With r²SCAN, we obtain for substitutional tantalum on the tungsten site (next to 6 Ti and 8 W) in Ti2W5 (No. 166) (20% Ta) a density of states within about 0.4 eV of the Fermi level of 0.944 states/eV per atom. Calculations on Ta4Ti4W3(110) (No. 12) (8.9 Å film) with HSE06 yield a calculated band gap of 0.0 eV. Calculations on orthorhombic silver gallium selenide with r²SCAN yield an electron effective mass of 0.10 electron masses. Calculations on a neutral boron self-interstitial in BMg2Ni3 (No. 166) (24-atom cell, from the pure elements) with HSE06 (remark: doubtful: it includes the strain energy of another functional's geometry) yield a formation energy of 0.5 eV. With vdW-DF2, we obtain for the (101) surface of tetragonal YNbO4 (I41/a) (9.3 Å film) an ionization energy of 5.9 eV. With r²SCAN, we obtain for GeHf2(101) (No. 140) (4.1 Å film) a work function of 3.7 eV. With HISS, we obtain for CrNi5 (P-62m) a calculated band gap of 0.0 eV. With HSE06, we obtain for substitutional cobalt on the magnesium site (site 2 of 2) in beta-magnesium molybdate (1 in 8) a lattice constant a of 10.29 Å, a lattice constant b of 9.307 Å, a lattice constant c of 7.030 Å, a mean distance from the doped site to its 6 nearest neighbours of 2.100 Å and a change in volume per atom of 0.023 %.